Simulation summary

orthorhombic tin (Sn) in Imma | PBE | average DOS within approximately ±0.4 eV of the Fermi level: 0.504 states/eV per atom
trigonal Nb5MoC3B3 in P3m1 | MS2 | average DOS within approximately ±0.4 eV of the Fermi level: 0.423 states/eV per atom
orthorhombic Co4NiSi10 in Immm, ε_biax = -0.8% in the (001) plane | LDA | average DOS within approximately ±0.4 eV of the Fermi level: 0.293 states/eV per atom
monoclinic Ge4WSnO8 in P2/m | r2SCAN | average DOS within approximately ±0.4 eV of the Fermi level: 0.182 states/eV per atom
tetragonal In2CO in P4/mmm | LDA | average DOS within approximately ±0.4 eV of the Fermi level: 0.167 states/eV per atom
Ba3IrMn2O9 in R3m | RPBE (remark: doubtful) | average DOS within approximately ±0.4 eV of the Fermi level: 0.309 states/eV per atom | spin polarisation near the Fermi level: -39.36 %
monoclinic Ti2HfO5 in Cm, ε_biax = +1.2% in the (001) plane | GFN1-xTB (tight binding) | average DOS within approximately ±0.4 eV of the Fermi level: 0.942 states/eV per atom | strain energy per atom: 2.623 meV/atom | ⟨σ_∥⟩ (tension positive): 2.331 GPa
W2Hf2SeTe7 in P3m1 | PBEsol | average DOS within approximately ±0.4 eV of the Fermi level: 0.380 states/eV per atom